First-principles data

Formula  System  Functional  Remark  E_opt(-2 → -1) above E_V of 4H-SiC [eV]  Energy gained by relaxing the defect in charge state -1 from the geometry of charge state -2 [eV]  1D configuration coordinate offset ΔQ, charge states -1/-2 [amu^½ Å]
interstitial O near the interface of SiO2 with the ±c faces of 4H-SiC  4.9 Å into 4H-SiC from interface 2, C face (000-1) of 4H-SiC against SiO2, bonded to 1 C + 2 Si at charge +2 and to 3 Si at charge -2  hybrid DFT (HSE06)  one site in one model; a metastable level; this method missed its lab check; includes rebonding  0.76  1.41  7.6